{"compound": "diffusion of the O vacancy along the (100) twin boundary in monoclinic ZrO2", "system": "charge 0", "method": "GGA-PBEsol", "remark": "the same calculation in r2SCAN missed its lab check; not relaxed in its magnetic state", "barrier height for diffusive migration along [001] [eV]": 1.27}
{"compound": "vanadium aluminum carbide", "space_group": "P6₃/mmc", "system": "interstitial indium diffusion", "method": "r²SCAN", "remark": "not checked against measurements", "migration energy in the (001) plane [eV]": 1.01, "upper bound on the barrier to 3D long-range migration, E_m [eV]": 8.64, "solution energy at the highest saddle point, relative to bulk In [eV]": 5.44, "ΔE (true interstitial − most stable form, on a host atom's site) [eV]": 0.99, "direct interstitial hopping barrier (no intermediate substitutional configuration) [eV]": 7.92}
{"compound": "OsAl", "space_group": "Pm-3m", "system": "Al migration by the vacancy mechanism, self-diffusion", "method": "RPBE on r2SCAN geometries", "remark": "not checked against measurements; activation energies built on it missed their lab check", "migration barrier in all three dimensions [eV]": 3.50}
{"compound": "Al3 Ni2", "space_group": "P3̄m1", "system": "lithium diffusing by the vacancy mechanism, on the Ni sublattice, in a pair with one Ni vacancy", "method": "r²SCAN", "remark": "not checked against measurements; the whole cell distorts, so it may depend on the cell's size; activation energies built on it missed their lab check", "migration barrier in all three dimensions [eV]": 2.67, "energy of the highest solute–vacancy exchange transition state above the lowest-energy solute–vacancy pair [eV]": 1.45}
{"compound": "tantalum nitride", "space_group": "P6̄m2", "system": "interstitial tin diffusion", "method": "RPBE on r2SCAN geometries", "remark": "not checked against measurements; a lower path may be missing", "migration energy in the (001) plane [eV]": 3.98, "upper bound on the barrier to 3D long-range migration, E_m [eV]": 4.82, "solution energy at the highest saddle point, relative to bulk Sn [eV]": 18.13, "direct interstitial hopping barrier (no intermediate substitutional configuration) [eV]": 2.59}
{"compound": "diffusion of the O self-interstitial along the Σ13 (510)[001] symmetric tilt grain boundary in rock-salt MgO", "system": "q = -2 e", "method": "HSE", "remark": "the same calculation in r2SCAN missed its lab check; no finite-size charge correction; a carrier is delocalized, so it depends on the cell's size; not relaxed in its magnetic state; may depend on the cell's width", "barrier height for diffusive migration along [15̄0] [eV]": 5.33, "excess migration barrier over bulk for the easiest direction [eV]": 0.17}
{"compound": "molybdenum monocarbide", "space_group": "P6̄m2", "system": "osmium diffusing by the vacancy mechanism, on the Mo sublattice, in a pair with one Mo vacancy", "method": "r²SCAN", "remark": "not checked against measurements; activation energies built on it missed their lab check", "energy barrier for migration parallel to [001] [eV]": 3.39, "upper bound on the barrier to 3D long-range migration, E_m [eV]": 4.20, "energy of the highest solute–vacancy exchange transition state above the lowest-energy solute–vacancy pair [eV]": 2.77}
{"compound": "W", "space_group": "Pm-3n", "system": "Cd migration by the vacancy mechanism, on W's site, paired with a vacancy of W", "method": "PBEsol on r2SCAN geometries", "remark": "not checked against measurements", "migration barrier in all three dimensions [eV]": 3.11, "energy of the highest solute–vacancy exchange transition state above the lowest-energy solute–vacancy pair [eV]": 1.50, "binding energy of the solute–vacancy pair (positive values mean binding) [eV]": 0.54}
{"compound": "tungsten carbide", "space_group": "P6̄m2", "system": "interstitial platinum diffusion", "method": "PBEsol on r2SCAN geometries", "remark": "not checked against measurements", "migration energy in the (001) plane [eV]": 1.75, "upper bound on the barrier to 3D long-range migration, E_m [eV]": 4.20, "solution energy at the highest saddle point, relative to bulk Pt [eV]": 13.41, "ΔE (true interstitial − most stable form, on a host atom's site) [eV]": 0.54, "direct interstitial hopping barrier (no intermediate substitutional configuration) [eV]": 3.95}
{"compound": "diffusion of the pair of substitutional Mn and a vacancy on Si sites in bulk tetragonal MoSi2", "method": "r²SCAN", "remark": "this method missed its lab check", "energy barrier for migration [eV]": 0.77}
{"compound": "diffusion of the pair of substitutional Ag and a vacancy on Si sites along the (112)[1-10] symmetric tilt grain boundary in C11b WSi2", "method": "r²SCAN", "remark": "not checked against measurements; may depend on the cell's width", "barrier height for diffusive migration along [11̄0] [eV]": 2.24, "excess migration barrier over bulk for the easiest direction [eV]": 1.42, "migration barrier in the easiest direction minus the bulk's, plus the segregation energy [eV]": -1.03}
{"compound": "diffusion of the substitutional S–Ru-vacancy pair along the Σ3 (112)[11̄0] STGB of CsCl-type RuAl", "method": "GGA-PBEsol", "remark": "not checked against measurements; the defect's lowest form includes an antisite, and might come apart; a path might leave an antisite behind", "barrier height for diffusive migration along [11̄0] [eV]": 2.39, "barrier height for diffusive migration along [111̄] [eV]": 2.72, "excess migration barrier over bulk for the easiest direction [eV]": 0.33, "migration barrier in the easiest direction minus the bulk's, plus the segregation energy [eV]": -0.38}
{"compound": "zinc-blende InP", "space_group": "F-43m", "system": "Be migration by the interstitial mechanism, path: the lowest for long-range travel, charge +2", "method": "HSE", "diffusion energy barrier [eV]": 1.08}
{"compound": "diffusion of the pair of substitutional Cl and a vacancy on Si sites along the (101) twin boundary in MnP-type NiSi", "method": "RPBE", "remark": "not checked against measurements", "barrier height for diffusive migration along [010] [eV]": 1.83, "barrier height for diffusive migration along [1̄01] [eV]": 1.70, "excess migration barrier over bulk for the easiest direction [eV]": 0.42, "migration barrier in the easiest direction minus the bulk's, plus the segregation energy [eV]": -0.36}
{"compound": "palladium silicide", "space_group": "P6̄2m", "system": "cadmium diffusing by the vacancy mechanism, on the Pd sublattice, in a pair with one Pd vacancy", "method": "PBEsol on r2SCAN geometries", "remark": "not checked against measurements; activation energies built on it missed their lab check", "migration energy in the (001) plane [eV]": 1.40, "upper bound on the barrier to 3D long-range migration, E_m [eV]": 1.60, "energy of the highest solute–vacancy exchange transition state above the lowest-energy solute–vacancy pair [eV]": 0.33}
{"compound": "diffusion of the interstitial F along the (112)[1-10] symmetric tilt grain boundary in θ-CuAl2", "method": "r²SCAN", "remark": "not checked against measurements", "barrier height for diffusive migration along [11̄0] [eV]": 1.68, "barrier height for diffusive migration along [111̄] [eV]": 1.54, "excess migration barrier over bulk for the easiest direction [eV]": 1.28, "migration barrier in the easiest direction minus the bulk's, plus the segregation energy [eV]": 0.91}
{"compound": "titanium disilicide", "space_group": "Fddd", "system": "bismuth diffusing by the vacancy mechanism, replacing silicon, with a silicon-site vacancy as its partner, axes labelled in order of increasing length a, b, c", "method": "PBEsol on r2SCAN geometries", "remark": "not checked against measurements; activation energies built on it missed their lab check", "migration energy in the (001) plane [eV]": 1.28, "upper bound on the barrier to 3D long-range migration, E_m [eV]": 1.32, "energy of the highest solute–vacancy exchange transition state above the lowest-energy solute–vacancy pair [eV]": 0.85}
{"compound": "RuSi", "space_group": "Pm-3m", "system": "Fe migration by the interstitial mechanism", "method": "PBEsol on r2SCAN geometries", "remark": "not checked against measurements", "migration barrier in all three dimensions [eV]": 0.23, "solution energy at the highest saddle point, relative to bulk Fe [eV]": 5.91}
{"compound": "sinoite (disilicon dinitride oxide)", "system": "interstitial nickel diffusion, path: the lowest for long-range travel along one line, charge 0", "method": "DD-r2SCAN", "remark": "not checked against measurements", "diffusion energy barrier [eV]": 0.56}
{"compound": "Al1 C1 Ti2", "space_group": "P6₃/mmc", "system": "indium diffusing by the vacancy mechanism, on the Al sublattice, in a pair with one Al vacancy", "method": "optB86b-vdW on r2SCAN geometries", "remark": "not checked against measurements; activation energies built on it missed their lab check", "migration energy in the (001) plane [eV]": 0.80, "energy of the highest solute–vacancy exchange transition state above the lowest-energy solute–vacancy pair [eV]": 0.68}
{"compound": "trinickel silicide", "space_group": "Pm3̄m", "system": "interstitial tin diffusion", "method": "RPBE on r2SCAN geometries", "remark": "not checked against measurements; a lower, disordered structure isn't counted", "migration barrier in all three dimensions [eV]": 1.58, "solution energy at the highest saddle point, relative to bulk Sn [eV]": 6.17}
{"compound": "Ti5Si3", "space_group": "P63/mcm", "system": "Sb migration by the vacancy mechanism, starting from Sb on Ti's site and a vacancy of Ti, whose lowest pair has Sb moved to Si's site", "method": "optB86b-vdW on r2SCAN geometries", "remark": "not checked against measurements; an upper bound; activation energies built on it missed their lab check", "energy barrier for migration parallel to [001] [eV]": 2.31, "upper bound on the barrier to 3D long-range migration, E_m [eV]": 3.11, "energy of the highest solute–vacancy exchange transition state above the lowest-energy solute–vacancy pair [eV]": 0.60}
{"compound": "iridium", "space_group": "Fm3̄m", "system": "potassium diffusing by the vacancy mechanism, on the Ir sublattice, in a pair with one Ir vacancy", "method": "r²SCAN", "remark": "not checked against measurements", "migration barrier in all three dimensions [eV]": 2.53, "energy of the highest solute–vacancy exchange transition state above the lowest-energy solute–vacancy pair [eV]": 0.14, "binding energy of the solute–vacancy pair (positive values mean binding) [eV]": 0.79}
{"compound": "diffusion of the pair of substitutional Cl and a vacancy on Al sites along the Σ5 (310)[001] symmetric tilt grain boundary in CsCl-type NiAl", "method": "r²SCAN", "remark": "not checked against measurements; a lower path may exist", "barrier height for diffusive migration along [001] [eV]": 1.46}
{"compound": "cubic yttrium oxide", "space_group": "Ia3̄", "system": "interstitial ruthenium diffusion, path: the lowest for long-range travel, charge +2", "method": "HSE", "remark": "a change of spin could lower the barrier; not checked against measurements", "diffusion energy barrier [eV]": 3.16, "volume of migration, defined as +∂E_m/∂p [Å3]": 2.9}
{"compound": "trimolybdenum silicide", "space_group": "Pm3̄n", "system": "yttrium diffusing by the vacancy mechanism, on the Mo sublattice, in a pair with one Mo vacancy", "method": "r²SCAN", "remark": "not checked against measurements; activation energies built on it missed their lab check", "energy barrier for migration parallel to [010] [eV]": 4.54, "upper bound on the barrier to 3D long-range migration, E_m [eV]": 4.62, "energy of the highest solute–vacancy exchange transition state above the lowest-energy solute–vacancy pair [eV]": 4.54}
{"compound": "wurtzite beryllium oxide", "space_group": "P6₃mc", "system": "interstitial sulfur diffusion, path: the lowest for long-range travel along one line, charge +2", "method": "GGA-PBEsol", "remark": "not checked against measurements", "diffusion energy barrier [eV]": 0.68}
{"compound": "TiSi", "space_group": "Pnma", "system": "Co migration by the vacancy mechanism, on Ti's site, paired with a vacancy of Ti, axes b < c < a", "method": "PBEsol on r2SCAN geometries", "remark": "not checked against measurements; activation energies built on it missed their lab check", "energy barrier for migration parallel to [010] [eV]": 3.22, "upper bound on the barrier to 3D long-range migration, E_m [eV]": 3.71, "energy of the highest solute–vacancy exchange transition state above the lowest-energy solute–vacancy pair [eV]": 1.44}
{"compound": "zirconium nitride", "space_group": "Fm3̄m", "system": "gallium diffusing by the vacancy mechanism, on the N sublattice, in a pair with one N vacancy", "method": "optB86b-vdW on r2SCAN geometries", "remark": "not checked against measurements; activation energies built on it missed their lab check", "migration barrier in all three dimensions [eV]": 3.25, "energy of the highest solute–vacancy exchange transition state above the lowest-energy solute–vacancy pair [eV]": 3.16}
{"compound": "cubic boron arsenide", "system": "interstitial cobalt diffusion, path: the lowest for long-range travel, charge +1", "method": "HSE", "remark": "not checked against measurements", "diffusion energy barrier [eV]": 2.02, "volume of migration, defined as +∂E_m/∂p [Å3]": 3.8, "dE_m/dε for in-plane biaxial strain, (001) plane (ε > 0 in tension, min. over orientations) [meV/%]": -61, "rate of change of the diffusion barrier with equibiaxial tensile strain in the (001) plane, highest value over orientations [meV/%]": -45, "(∂E_m/∂ε)_min over orientations, uniaxial stress along [110], tension positive [meV/%]": -80, "maximum strain derivative of the migration barrier over orientations, uniaxial stress along [110] (tensile strain positive) [meV/%]": 28}
{"compound": "wurtzite GaN", "space_group": "P63mc", "system": "Fe migration by the interstitial mechanism, path: the lowest for long-range travel within one plane, charge +1", "method": "GGA-PBEsol", "remark": "not checked against measurements", "diffusion energy barrier [eV]": 0.92}
{"compound": "diniobium nitride", "space_group": "P3̄1m", "system": "interstitial germanium diffusion", "method": "PBEsol on r2SCAN geometries", "remark": "not checked against measurements; a lower, disordered structure isn't counted", "migration energy in the (001) plane [eV]": 1.88, "migration barrier in all three dimensions [eV]": 3.01, "solution energy at the highest saddle point, relative to bulk Ge [eV]": 6.00, "ΔE (true interstitial − most stable form, on a host atom's site) [eV]": 0.55, "direct interstitial hopping barrier (no intermediate substitutional configuration) [eV]": 1.34}